bare amorphous Al2O3, etch step CH3Cl(g) → CH3 (on 1 O) + Cl (on 1 Al), with the surface's O-Al and O-Al formed, and O-Al parted (CH3Cl breaking its C-Cl bond), 1.11 nm² cell / r2SCAN+rVV10 (remark: one patch of a glass that a learned potential made; charges from the smooth valence density) / Bader charge on the reacting Al in the TS 2.46 e / Bader charge on the reacting O in the TS -1.63 e / Bader charge on the reacting C in the TS -0.03 e / Bader charge on the reacting Cl in the TS -0.63 e